Computed values

According to r2SCAN meta-GGA, Zr5TaC6 (space group C2/m) (remark: metallic, and in good metals electrons carry most of the heat) has an electronic thermal conductivity from the Wiedemann–Franz law at 300 K of 42 W/(m·K), a Pugh's ratio B/G of 1.31, a speed of longitudinal sound waves of 8.05 km s⁻¹, a transverse elastic wave velocity v_t of 4.95 km s⁻¹, an average sound velocity of 5.47 km s⁻¹, a Debye temperature (Θ_D) of 698 K and a minimum lattice thermal conductivity of 1.8 W/(m·K).
According to r2SCAN meta-GGA, BaLa3Ru (space group Amm2) has a calculated band gap E_g of 0.0 eV.
At the r2SCAN meta-GGA level, Cr3TaS8 (space group R-3m) shows a D(E_F) with spin-orbit interaction of 0.54 per eV per atom and a cohesive energy with SOC of 4.34 eV atom⁻¹.
At the r2SCAN+rVV10 level, AgTeF5 (space group Pnma) shows a bandgap pressure coefficient α_P of -61.2 meV/GPa, a calculated change in band gap per unit volumetric strain of 2.08 eV, a calculated direct band gap deformation potential ∂E_g,dir/∂ln V of 2.08 eV and a B of 33.9 GPa.
At the r2SCAN meta-GGA level, W2Mo5 (space group R-3m) shows a volume per atom of 16 Å3/atom.
At the r2SCAN+rVV10 level, Rb2KMg2Cl7 (space group I4/mmm) shows an energy separation ΔE to the next valence band of 0.00 eV.
According to r2SCAN meta-GGA, SrPt8P2 (space group C2/m) has a volume per atom of 16 Å3/atom.
At the r2SCAN+U level, Cs2NaCeCl6 (space group Fm-3m) shows a stiffness coefficient c11 of 41.5 GPa, a stiffness coefficient c12 of 9.6 GPa and a stiffness coefficient c44 of 8.4 GPa.
According to r2SCAN meta-GGA, MnRhZn2 (space group Fm-3m) has a formation enthalpy of -0.4 eV atom⁻¹.
At the r2SCAN meta-GGA level, Ca2Pd3AuAl4 (space group P-4m2) shows a stiffness coefficient c11 of 126 GPa, a stiffness coefficient c12 of 59.0 GPa, a stiffness coefficient c13 of 89.1 GPa, a stiffness coefficient c33 of 111 GPa, a stiffness coefficient c44 of 26.8 GPa and a stiffness coefficient c66 of 15.7 GPa.
At the r2SCAN meta-GGA level, Sc2InAl2 (space group P4/mbm) shows an Im ε_inter at ħω = 0.5 eV of 38, an Im ε_inter at ħω = 0.75 eV of 38, an Im ε_inter at ħω = 1 eV of 46, an Im ε_inter at ħω = 1.25 eV of 41, an Im ε_inter at ħω = 1.5 eV of 27 and an Im ε_inter at ħω = 2 eV of 20.
At the HSE06 hybrid DFT level, PbBiF7 (space group P21) shows a calculated band gap E_g of 3.2 eV.
According to r2SCAN meta-GGA, Sr2AuGe (space group P4/mmm) has a reflectivity for light of wavelength 450 nm of 38 %, a reflectivity for light of wavelength 550 nm of 54 %, a reflectivity for light of wavelength 633 nm of 62 % and a reflectivity for light of wavelength 650 nm of 63 %.
At the r2SCAN+rVV10 level, Ag2HgSiTeS3 (space group Cm) shows a stiffness coefficient c11 of 93.8 GPa, a stiffness coefficient c12 of 30.3 GPa, a stiffness coefficient c13 of 46.3 GPa, a stiffness coefficient c22 of 68.4 GPa, a stiffness coefficient c23 of 40.3 GPa and a stiffness coefficient c33 of 63.5 GPa.
At the r2SCAN meta-GGA level, CaRu2GaC (space group Cmcm) shows a CIELAB lightness L* of 77, an a* of 3, a b* of 3 and a CIE 1976 a,b chroma of 4.
At the r2SCAN meta-GGA level, Nd3NS3 (space group Pnma) shows a hole effective mass along the c axis of 0.96 m_0, a m_h* (∥ b) of 2.4 m_0 and a hole effective mass along the a axis of 2.6 m_0.
According to r2SCAN meta-GGA, Zr3NbPd2 (space group P4/mmm) has a CIELAB lightness L* of 82, an a* of 0.00, a b* of 8 and a CIE 1976 a,b chroma of 8.
According to r2SCAN+rVV10, Cs2MgU2Se6 (space group C2/m) has a calculated band gap E_g of 0.0 eV.
According to r2SCAN meta-GGA, EuPtGe3 (space group I4mm) has an unscreened plasma frequency of 3.81 eV, a square root of the mean-square Fermi velocity of 5.62 ×10⁵ m/s, a ρ_0λ product of 20.5 ×10⁻¹⁶ Ω m², a lowest plasma frequency ω_p of 2.76 eV, a max. plasma freq. of 4.24 eV and a ρλ along the most favorable axis of 17.3 ×10⁻¹⁶ Ω m².
According to r2SCAN+rVV10, Cu2NiTe3 (space group P21/m) has a D(E_F) with spin-orbit interaction of 0.64 per eV per atom.
According to r2SCAN meta-GGA, RaPa2N4 (space group Fd-3m) has a m*_DOS (electrons) of 2.5 m_0, a 300 K effective density of conduction-band states N_C of 1e+20 cm⁻³, a ΔE to next CB of 0.00 eV, a m_h* of 1.4 m_0, a hole density-of-states effective mass of 2.8 m_0 and a VB effective density of states at 300 K of 1.2e+20 cm⁻³.
According to r2SCAN meta-GGA, Rh3AuZn4 (space group Pmmm) (remark: metallic, and in good metals electrons carry most of the heat) has a Pugh's ratio B/G of 2.47, a speed of longitudinal sound waves of 4.91 km s⁻¹, a transverse elastic wave velocity v_t of 2.52 km s⁻¹, an average sound velocity of 2.82 km s⁻¹, a Debye temperature (Θ_D) of 350 K and a minimum lattice thermal conductivity of 0.96 W/(m·K).
At the r2SCAN shifted to the HSE06 gap level, Tl2Cu2TeO6 (space group C2/m) shows a principal refractive index at 589 nm (axis inclined 11° to c) of 2.35, a principal refractive index at 589 nm (12° from a) of 2.44 and a RI at 589 nm (along b) of 2.61.
At the r2SCAN meta-GGA level, Pt7Al (space group Fm-3m) shows a volume per atom of 15 Å3/atom.
According to r2SCAN+U, NiPtO2 (space group R-3m) has a local magnetic moment on Ni of 1.39 Bohr magnetons, a local magnetic moment on Pt of -0.19 Bohr magnetons and a local magnetic moment on O of -0.07 Bohr magnetons.
According to r2SCAN meta-GGA, Co5Ga4Al (space group P4/mmm) has a net magnetization of 0.0 Bohr magnetons per atom.
According to r2SCAN meta-GGA, K4NaZn3F12 (space group Im-3m) has a reflectivity for light of wavelength 450 nm of 5 %, a reflectivity for light of wavelength 550 nm of 3 %, a reflectivity for light of wavelength 633 nm of 2 % and a reflectivity for light of wavelength 650 nm of 1 %.
According to r2SCAN meta-GGA, Pa2ZnSi3 (space group P-6m2) has an ε′(633 nm) of 5.9 and an absorptive part ε_2 of the complex permittivity for 633 nm light of 18.
At the r2SCAN meta-GGA level, CaGeP2 (space group C2/c) shows an occupation n_4s per Ge atom of 1.3, a barycentre of the filled part of the Ge 4s band referenced to the valence band edge E_v of -9.80 eV, an occupation n_4p per Ge atom of 2.5, an occupation n_3p per P atom of 4.1 and a barycentre of the filled part of the P 3p band referenced to the valence band edge E_v of -2.37 eV.
At the r2SCAN meta-GGA level, PtZn2 (space group Cmcm) shows a density of states at the Fermi energy of 0.22 per eV per atom.
According to r2SCAN+U, Sc2CrF8 (space group C2/m) has a depth of the opposite-spin VBM below the overall VBM of 4.85 eV and an opposite-spin CBM relative to the overall CBM of 0.49 eV.
At the HSE06 hybrid DFT level, strontium gallate (space group P21/c) shows a calculated band gap E_g of 4.9 eV. Experimentally, SrGa2O4 (phase not stated) has an optical gap of 4.7 eV (optical absorption).